First-principles data

Ca2PdZn7 (space group No. 115) was studied in r2SCAN, where its optical reflectivity R at 450 nm equals 68 %, its optical reflectivity R at 550 nm equals 80 %, its optical reflectivity R at 633 nm equals 84 % and its optical reflectivity R at 650 nm equals 84 %.

Mg3Ag4Ga (space group No. 71) was studied in r2SCAN, where its optical reflectivity R at 450 nm equals 76 %, its optical reflectivity R at 550 nm equals 76 %, its optical reflectivity R at 633 nm equals 77 % and its optical reflectivity R at 650 nm equals 77 %.

Ti6SiN4 (space group Cmcm) was studied in r2SCAN, where its optical reflectivity R at 450 nm equals 52 %, its optical reflectivity R at 550 nm equals 58 %, its optical reflectivity R at 633 nm equals 60 % and its optical reflectivity R at 650 nm equals 60 %.

La2RhTe (space group No. 166) was studied in r2SCAN+rVV10, where its optical reflectivity R at 450 nm equals 47 %, its optical reflectivity R at 550 nm equals 41 %, its optical reflectivity R at 633 nm equals 34 % and its optical reflectivity R at 650 nm equals 32 %.

Ba3Ag3In (space group Cmcm) was studied in r2SCAN, where its optical reflectivity R at 450 nm equals 52 %, its optical reflectivity R at 550 nm equals 64 %, its optical reflectivity R at 633 nm equals 65 % and its optical reflectivity R at 650 nm equals 65 %.

Ta5Ga2Sn (space group No. 140) was studied in r2SCAN, where its optical reflectivity R at 450 nm equals 46 %, its optical reflectivity R at 550 nm equals 47 %, its optical reflectivity R at 633 nm equals 49 % and its optical reflectivity R at 650 nm equals 49 %.

Within r2SCAN+rVV10, BaCa2LaTe4 (space group No. 10) is found to have an optical reflectivity R at 450 nm of 26 %, an optical reflectivity R at 550 nm of 18 %, an optical reflectivity R at 633 nm of 15 % and an optical reflectivity R at 650 nm of 14 %.

La3CS2 (space group No. 15) was studied in r2SCAN, where its optical reflectivity R at 450 nm equals 21 %, its optical reflectivity R at 550 nm equals 24 %, its optical reflectivity R at 633 nm equals 24 % and its optical reflectivity R at 650 nm equals 24 %.

CaLa5Ga3 (space group No. 193) was studied in r2SCAN, where its optical reflectivity R at 450 nm equals 61 %, its optical reflectivity R at 550 nm equals 60 %, its optical reflectivity R at 633 nm equals 61 % and its optical reflectivity R at 650 nm equals 61 %.

BaAu2Ga6 (space group No. 123) was studied in r2SCAN, where its optical reflectivity R at 450 nm equals 74 %, its optical reflectivity R at 550 nm equals 72 %, its optical reflectivity R at 633 nm equals 74 % and its optical reflectivity R at 650 nm equals 75 %.

Within r2SCAN, LaZn (space group No. 51) is found to have an optical reflectivity R at 450 nm of 65 %, an optical reflectivity R at 550 nm of 60 %, an optical reflectivity R at 633 nm of 61 % and an optical reflectivity R at 650 nm of 62 %.

Within r2SCAN, Sr2MgRh4Bi3 (space group No. 115) is found to have an optical reflectivity R at 450 nm of 48 %, an optical reflectivity R at 550 nm of 54 %, an optical reflectivity R at 633 nm of 56 % and an optical reflectivity R at 650 nm of 55 %.

Within r2SCAN, Sr2Pd3AuSn4 (space group No. 115) is found to have an optical reflectivity R at 450 nm of 48 %, an optical reflectivity R at 550 nm of 62 %, an optical reflectivity R at 633 nm of 68 % and an optical reflectivity R at 650 nm of 69 %.

Within r2SCAN, ZrVCo4 (space group No. 216) is found to have an optical reflectivity R at 450 nm of 60 %, an optical reflectivity R at 550 nm of 57 %, an optical reflectivity R at 633 nm of 61 % and an optical reflectivity R at 650 nm of 62 %.

Within r2SCAN, LaPt2Au4 (space group I4/mmm) is found to have an optical reflectivity R at 450 nm of 46 %, an optical reflectivity R at 550 nm of 48 %, an optical reflectivity R at 633 nm of 57 % and an optical reflectivity R at 650 nm of 60 %.

Sr2Pd4Ga3Ge (space group No. 115) was studied in r2SCAN, where its optical reflectivity R at 450 nm equals 54 %, its optical reflectivity R at 550 nm equals 71 %, its optical reflectivity R at 633 nm equals 74 % and its optical reflectivity R at 650 nm equals 75 %.

Zr2Ru12Si7 (space group No. 174) was studied in r2SCAN, where its optical reflectivity R at 450 nm equals 56 %, its optical reflectivity R at 550 nm equals 56 %, its optical reflectivity R at 633 nm equals 55 % and its optical reflectivity R at 650 nm equals 55 %.

Within r2SCAN, Mg13Al16 (space group No. 217) is found to have an optical reflectivity R at 450 nm of 87 %, an optical reflectivity R at 550 nm of 87 %, an optical reflectivity R at 633 nm of 85 % and an optical reflectivity R at 650 nm of 85 %.

RuPdPt2 (space group No. 123) was studied in r2SCAN, where its optical reflectivity R at 450 nm equals 73 %, its optical reflectivity R at 550 nm equals 76 %, its optical reflectivity R at 633 nm equals 78 % and its optical reflectivity R at 650 nm equals 78 %.

Within r2SCAN, Au3Sn2Si (space group No. 15) is found to have an optical reflectivity R at 450 nm of 57 %, an optical reflectivity R at 550 nm of 62 %, an optical reflectivity R at 633 nm of 64 % and an optical reflectivity R at 650 nm of 64 %.

PdAsTe4 (space group No. 10) was studied in r2SCAN+rVV10, where its optical reflectivity R at 450 nm equals 56 %, its optical reflectivity R at 550 nm equals 56 %, its optical reflectivity R at 633 nm equals 58 % and its optical reflectivity R at 650 nm equals 59 %.

Hf3Ga (space group No. 63) was studied in r2SCAN, where its optical reflectivity R at 450 nm equals 47 %, its optical reflectivity R at 550 nm equals 56 %, its optical reflectivity R at 633 nm equals 54 % and its optical reflectivity R at 650 nm equals 54 %.

Within r2SCAN, La2Pd3AuSb4 (space group No. 115) is found to have an optical reflectivity R at 450 nm of 50 %, an optical reflectivity R at 550 nm of 53 %, an optical reflectivity R at 633 nm of 52 % and an optical reflectivity R at 650 nm of 51 %.

Within r2SCAN, YAg3 (space group No. 59) is found to have an optical reflectivity R at 450 nm of 48 %, an optical reflectivity R at 550 nm of 60 %, an optical reflectivity R at 633 nm of 61 % and an optical reflectivity R at 650 nm of 61 %.